Simulation summary

HSE06 hybrid DFT gives tetragonal magnesium cobalt hydride a calculated smallest direct band-gap energy E_g,dir of 2.59 eV.
r2SCAN+U predicts that Sm₂MgTiO₆ (P2₁/c) (remark: 4f levels left out) has a calculated smallest direct band-gap energy E_g,dir of 4.01 eV.
HSE06 hybrid DFT predicts that Na₂Ni₃O₅ (P-1) has a calculated smallest direct band-gap energy E_g,dir of 1.88 eV, a crystal density of 5.26 g/cc and an energy above the convex hull of competing phases of 52 meV/atom.
HSE06 hybrid DFT predicts that NdPtI (P-3m1) (remark: 4f levels left out) has a calculated smallest direct band-gap energy E_g,dir of 1.43 eV.